DFT results

At the isotropic Eliashberg theory in r2SCAN level, Be4BC (space group P4/mmm) (spin-orbit: if heavy) shows a superconducting T_c within the isotropic approximation to Eliashberg theory of 1.5 K.